- Cd2SiO4 (Fddd), (001) surface, 11.8 Å film: MS-B86bl conduction band minimum below the vacuum level 4.92 eV